Simulation summary

| formula | symmetry | theory | remark | result | lab value |
|---|---|---|---|---|---|
| NaFe4S4 | Cm | r2SCAN+rVV10 | - | magnetic moment 0.0 μB/atom | - |
| CsYS2 | R-3m | G0W0 from r2SCAN | - | least direct gap by G0W0 from r2SCAN 4.44 eV; excess of the least direct gap over the band gap by G0W0 from r2SCAN 0.60 eV | - |
| Cs2PdICl5 | I4mm | r2SCAN+rVV10 | - | computed band gap 1.2 eV | - |
| BaB2O4 | R-3c | DD-r2SCANH with spin-orbit coupling | - | computed band gap 8.3 eV | BaB2O4 (β, R3c): band gap = 6.2 eV |
| AgMnTeI | Cc | DFT (r2SCAN) | - | volume 34 Å³/atom | - |
| Mn₂CrO₄ | Imma, No. 74 | r2SCAN+U | - | magnetic moment 0.0 μB/atom | Mn2CrO4 (spinel): saturation moment per atom = 0.154 μB |
| Cr3O4(OH)2 | C2/m | DFT (r2SCAN) | - | density 4.53 g/cm³; energy above competing phases 0 meV/atom; cohesive energy 4.93 eV/atom; states at Fermi level 0.15 per eV per atom | - |
| Ba₂YBiO₆ | C2/m, No. 12 | DFT (r2SCAN) | - | computed band gap 2.7 eV | - |
| Eu₂IBrF₂ | P4mm, No. 99 | r2SCAN+rVV10 | - | computed least direct gap 1.26 eV | - |
| Sm2Pt2Cd | P4/mbm | DFT (r2SCAN) | 4f moments left out | magnetic moment 0.0 μB/atom | - |
| CdAl2SiAs4 | I-42m | DFT (PBE) | - | formation energy -0.3 eV/atom | - |
| LiAl3P2S2 | F-43m | DFT (r2SCAN) | - | volume 20 Å³/atom | - |